We ran r2SCAN+rVV10 with HSE06 band edges on Ti on Al's site in AlICl6 (P21) and found that its (+1/-1) charge transition level above the VBM is 1.58 eV and its (+1/-1) charge transition level below the CBM is 1.84 eV.
We ran hybrid DFT (HSE06) on interstitial H (Hᵢ) diffusion in rhombohedral lithium tantalate (q = +1) (remark: this method missed its lab check) and found that its [1 1̄ 1̄] migration barrier is 0.54 eV.
We ran DFT (r2SCAN) on the (001) surface plane of stannite Cu₂BeSnS₄ (half a layer of Cu termination above 2 S, from the bulk band edges) and found that its conduction band minimum below the vacuum level is 4.3 eV.
We ran hybrid DFT (HSE06) on Mo at the Ta position in Ta₂Pd₃Se₈ (Pbam) and found that its (+1/0) charge transition level above the VBM is 0.64 eV and its (+1/0) charge transition level below the CBM is 0.60 eV.
We ran DFT (r2SCAN) on HfZrO₄ (HZO) (P4̄m2) and found that its ΔE_hull is 38 meV per atom, its cohesive energy of the solid is 7.64 eV per atom, its mass density is 8.25 g/cc and its formation energy per atom including spin-orbit coupling is -3.731 eV per atom.
We ran DFT (r2SCAN) on the (110) surface plane of Ir₃Ge (I4/mcm) (half a layer of Ir termination above Ir) and found that its change in distance of the outermost Ir atoms from the slab midplane on relaxation is -0.34 angstrom.
We ran r2SCAN+U on the (010) surface of BaMnFeF7 (P21/c) (ending in F over F and Mn) and found that its isotropic surface stress f (tensile positive) is 0.0 N/m.
When Zn vacancy in AgZnGaS3 (Cm) is calculated with hybrid DFT (HSE06) (remark: further charges may be stable), the (-1/-2) charge transition level above the VBM is 0.70 eV and the (-1/-2) charge transition level below the CBM is 1.23 eV.
When Ge vacancy in Ga2GeO5 (Cmcm) (in the growth that favours it most) is calculated with r2SCAN with HSE06 band edges, the E_form at the VBM (q = +1) is 4.26 eV, the E_form at the VBM (q = -1) is 7.15 eV, the E_form at the VBM (q = -2) is 9.93 eV, the E_form at the VBM (q = -3) is 13.17 eV and the E_form at the VBM (q = -4) is 16.77 eV.
We ran r2SCAN with HSE06 band edges on N at the O position in La₂Si₂O₇ (lanthanum disilicate) (C2/m) (site 2c at 0 0 0.5) and found that its emission linewidth at room temperature for electron capture by the 0 charge state is 0.78 eV.
We ran r2SCAN+rVV10 with HSE06 band edges on a vacancy on the K sublattice in KCdSb (P4/nmm) (in the growth that favours it most) and found that its E_form at the VBM (q = 0) is 0.61 eV and its E_form at the VBM (q = -1) is 0.65 eV.
We ran r2SCAN with HSE06 band edges on Al at the Mg position in Mg₂Mo₃O₈ (P6₃mc) (site 2b at 1/3 2/3 0, in the growth that favours it most) (remark: further charges may be stable) and found that its defect formation energy at mid-gap is -0.46 eV.
We ran DFT (r2SCAN) on a neutral vacancy on the Nb sublattice in Sr₅Nb₄O₁₅ (P3̄c1) (site 4c at 0 0 0.09, Nb-rich) and found that its E_f is 12.8 eV.
When the (101̄0) surface plane of Yb₂O₂(CN₂) (P3̄m1) (half a layer of CN₂ termination above YbO, from the bulk band edges) is calculated with DFT (r2SCAN), the conduction band minimum below the vacuum level is 5.2 eV.
When V migration by the interstitial mechanism in In2O3 (Ia-3) (bixbyite, charge +3, unpaired electrons: 2) is calculated with DFT (r2SCAN), the Em (3D) is 1.69 eV.
When a neutral vacancy on the Cr sublattice in 211 MAX phase chromium aluminum carbide (Cr-rich) is calculated with DFT (r2SCAN), the E_f (unrelaxed) is 2.51 eV and the variation of the total magnetic moment is 2.4 μ_B.